First-principles data

[HSE06] Pt2Ge2TeSe (P21), +1% uniaxial strain along [010]: calculated smallest direct gap = 1.051 eV, energy relative to the unstrained cell = 1.400 meV/atom, uniaxial stress, positive in tension = 2.314 GPa